[DFT (r2SCAN)] Ga1 O3 Y1 (C2/c, #15): hole eff. mass (13° from [10−1]) = 1.4 m_0, hole effective mass along the b axis = 3.7 m_0, hole eff. mass (20° from [101]) = 5.2 m_0
[DFT (r2SCAN)] O6 Pd1 Sb2 (P-31m, #162): mh* (ab plane) = 9.6 m_0, hole eff. mass (c direction) = 7.0 m_0
[DFT (r2SCAN)] Cu1 La1 S3 Sn1 (P21/m, #11): hole effective mass along the b axis = 0.63 m_0, hole mass along the a-axis = 28 m_0
[r²SCAN+U] Co3 F11 Li4 O1 (P1, #1): hole eff. mass (14° from [101]) = 12 m_0, hole eff. mass (9° from [110]) = 26 m_0, hole eff. mass (18° from [1−1−1]) = 30 m_0